First-principles data

ωB97M-V/SMD//B3LYP-D4 predicts that the first transition state in the aqueous cleavage of the Ti-N bond of Ti(NH2)3-NHTi(NH2)3 (a cluster model of a nitrogen-rich nitride of Ti) by HF (3 further explicit waters, etchant at 1 mol/L, a path on which the metal first binds the new group; at this point: Ti-F forms) has a Wiberg bond index (WBI) for the Ti-N bond to the departing group of 0.47, an IAO partial charge of the central Ti of 1.29 e, an IAO-derived partial atomic charge on the N being displaced of -0.94 e and a bond order (Wiberg) of the nascent Ti–F bond of 0.04.